Computed values

Crystal & Symmetry & System & observed & Theory & Remark & Calculated electronic band gap [eV] \\
\hline
tetragonal intermetallic HfFe$_4$Al$_8$ & I4/mmm & at 5 GPa & - & HSE06 & - & 0.00 \\
triclinic C$_{32}$H$_{30}$O$_8$S$_2$ & P$\bar{1}$ & at 1 GPa & - & HISS & - & 1.27 \\
monoclinic intermetallic IrCo$_2$Ni$_8$ & C2/m & -3% uniaxial strain along [010], other dimensions held & - & r2SCAN & - & 0.00 \\
tetragonal aluminum telluride (Al$_2$Te$_3$) & I4$_1$md & +3.6% uniaxial strain along [110] & unstrained Al2Te3 (phase not stated): band gap 2.5 eV & HSE06 & - & 2.41 \\
rutile TiO2 & P42/mnm & - & band gap 3.0 eV (rutile, bulk) & TASK & - & 2.61 \\
orthorhombic Sn$_2$In$_2$AgLiSe$_8$ & Imm2 & - & - & HSE06 & - & 0.93 \\
hexagonal Ti$_3$GeN$_2$ & P6$_3$/mmc & - & - & sX-LDA & - & 0.00 \\
tetragonal gold tantalum telluride (Au$_3$TaTe$_4$) & P$\bar{4}$2m & +2% biaxial strain in the (001) plane & - & r2SCAN-L & - & 0.00 \\
Zr2Pt2S3Se5 & Pm & - & - & HSE06 & - & 0.65 \\
CrAu2 & Pnma & - & - & PBEsol+DMFT & - & 0.00 \\
Co3Bi & I4/mmm & - & - & WC & - & 0.00 \\
Eu2H3Cl & P-3m1 & +2.4% biaxial strain in the (0001) plane, other dimensions held & - & HISS & - & 2.01 \\
orthorhombic sodium cobalt selenide (Na$_2$CoSe$_2$) & Ibam & spins parallel & - & r2SCAN & doubtful: the cell isn't fully relaxed & 0.00 \\
tetragonal potassium cadmium titanium oxide (K$_2$CdTiO$_4$) & I$\bar{4}$ & +3.38% shear strain between [001] and [110] & - & GW (G0W0 from r2SCAN) & - & 4.65 \\
orthorhombic palladium zinc oxide (Pd$_3$ZnO$_6$) & Cmmm & -0.5% uniaxial strain along [010] & - & HSE06 & - & 1.17 \\
orthorhombic Ti$_2$Br$_5$Cl & Amm2 & on the lattice of Zr2Br5Cl & - & HSE06+D3(BJ) & - & 1.90 \\
orthorhombic intermetallic Fe$_3$PtPd$_2$Ni$_2$ & Amm2 & - & - & PBEsol+DMFT & - & 0.00 \\
monoclinic Ba$_2$GeF$_8$ & C2/m & - & - & HSE06 & - & 7.44 \\
cubic ruthenium rhodium phosphide (RuRhP) & F$\bar{4}$3m & - & - & LDA & - & 0.00 \\
rhombohedral hafnium niobium tungsten carbide (Hf$_2$Nb$_2$WC$_5$) & R3m & - & - & HSE06 & - & 0.00 \\
monoclinic intermetallic Sr$_2$Zn$_2$InGa$_5$ & C2 & - & - & PBEsol & - & 0.00 \\
wurtzite-stannite SnHgAg$_2$Se$_4$ & - & -1% uniaxial strain along [001] & - & HSE06 & - & 0.47 \\
monoclinic La$_4$SiGeBr$_4$ & P2/m & +3.6% shear strain between [100] and [010] & - & LDA & doubtful: the gap is so narrow that the bands may be crossed or inverted & 0.10 \\
orthorhombic intermetallic La$_3$LuCo$_4$Sn$_2$ & Amm2 & - & - & SOGGA & - & 0.00 \\